Calculated properties

Compound  Case  Theory  Remark  E_HOMO − E_vac (atom side) [eV]  Absolute LUMO level on the vacuum scale, atom side [eV]
single Li atom on suspended pristine single-layer 1H-MoS2, 2% biaxial tension applied  relaxed adsorbed position, 81 atoms per periodic cell of the sheet  r²SCAN+rVV10  the spin state depends on the k-mesh  -4.34  -4.26
one Y atom on free-standing monolayer 1H-MoS2 with O in place of one S of the upper face  where it lands from above, in a periodic sheet of 81 atoms  HSE06+rVV10 on r²SCAN+rVV10 geometries  -  -4.29  -3.58
one Y atom on free-standing monolayer h-BN with a four-atom hole (one N and its three neighbours)  where it lands, in a periodic sheet of 68 atoms  r²SCAN+rVV10  -  -5.90  -5.41
one Sn atom on free-standing monolayer h-BN with a 21.8° tilt boundary of pentagons and heptagons, with B-B bonds  where it lands from above, in a periodic sheet of 96 atoms  HSE06+rVV10 on r²SCAN+rVV10 geometries  the cell has a second, opposite boundary  -4.16  -2.36